Pbcn CaB2O4(101) on I4/mmm Rb2CaH4(001) was studied in r²SCAN+rVV10 with HSE06 band edges, where its hole barrier from the film into the substrate equals -1.78 eV and its electron barrier from the substrate into the film equals 1.01 eV. a Ni (111)/rhombohedral Al2O3 (0001) junction was studied in r²SCAN+rVV10, where its shortest nearest-neighbour distance across the interface equals 2.58 angstrom and its interface dipole potential step ΔV equals 0.308 eV. a ZrSe2 (0001)/OsSb2 (010) junction was studied in r²SCAN+rVV10, where its separation work equals 0.247 J m-2, its shortest nearest-neighbour distance across the interface equals 2.71 angstrom and its interface dipole potential step ΔV equals 0.730 eV. a Li (110)/TaGe2 (10-10) junction, lattice match 4 was studied in r²SCAN+rVV10, where its separation work equals 2.34 J m-2, its shortest nearest-neighbour distance across the interface equals 2.43 angstrom and its ΔΦ (film relative to the substrate) equals -1.40 eV. Within r²SCAN+rVV10, a Ca2Ge (100)/SnO2 (110) junction is found to have a separation work of 1.84 J m-2, a shortest nearest-neighbour distance across the interface of 2.22 angstrom and an interface dipole potential step ΔV of -3.26 eV. Within HSE06 + spin-orbit coupling, the junction between InxGa1−xAs (x = 0.8125) and InxAl1−xAs (x = 0.5625) grown on InP(001) is found to have an electron barrier from the first layer into the second layer of 0.558 eV, a hole barrier from the first layer into the second layer of 0.313 eV, a theoretical bandgap of the first layer of 0.421 eV and a theoretical bandgap of the second layer of 1.29 eV. Mn5Co6Ga (#65) was studied in DFT (r2SCAN), where its atomic volume equals 11 A^3/atom. Within r²SCAN+rVV10, a HoMg (110)/Cs2O (0001) junction (remark: this method failed a lab check: work of separation) is found to have a separation work of 0.363 J m-2.